The reaction Al(iBu)3 → Al(iBu)2* + iBu* (Al(iBu)3 = triisobutylaluminium) at a full inhibitor layer of aniline (bound by aniline → C6H6N* + ½ H2; 2.7 per nm²), less one molecule per cell, on bare tungsten(110) (1.48 nm² supercell) was studied in r2SCAN+rVV10 (remark: not checked against measurements; from a constrained structure, not a true saddle), where its transition-state energy (relative to the separated reactants) equals -1.29 eV, its activation barrier (from the adsorbed state) equals 0.59 eV and its shift of the transition-state energy by the inhibitor (inhibited less uninhibited surface, each at its best site) equals 1.74 eV.
The reaction [C7H5O2]* + MoCl5 → Cl* + [C7H5O2]MoCl4 at a full inhibitor layer of benzoic acid (bound by PhCOOH + OH* → C7H5O2* + H2O; 3.4 per nm²) on a-SiO2 slab with 4.1 surface OH per nm² (1.45 nm² supercell) was studied in r2SCAN+rVV10 (remark: one patch of a glass that a learned potential made; the slab has a lower form), where its Bader charge of the reacting Si atom at the transition state equals 3.29 e, its Bader charge of the reacting O atom at the transition state equals -1.25 e, its Bader charge of the reacting Mo atom at the transition state equals 2.08 e and its Bader charge of the reacting Cl atom at the transition state equals -0.63 e.
Within optB88-vdW//r2SCAN+rVV10, the reaction O-[C5H5N]* + MoO2Cl2 → O-MoOCl2(O[C5H5N])* at a full inhibitor layer of pyridine (bound by pyridine → C5H4N* + H*; 2.0 per nm²), less one molecule per cell, on amorphous MoO3 with 4.1 OH per nm² (a model of molybdenum's native oxide) (1.46 nm² cell) (remark: not checked against measurements; one patch of a glass that a learned potential made) is found to have a reaction energy (from the separated reactants to the adsorbed products) of 0.05 eV.
The reaction C2H5O* → C2H5* + O* at a full inhibitor layer of ethanol (bound by EtOH → C2H5O* + H*; 5.1 per nm²) on bare C54-TiSi2(001) (1.57 nm² cell) was studied in RPBE//r2SCAN+rVV10 (remark: r2SCAN+rVV10 missed its lab check on layers' densities and losses; other bonds change too; the products may lie far above their lowest places; the slab has a lower form), where its reaction energy (to the adsorbed products) equals 0.45 eV.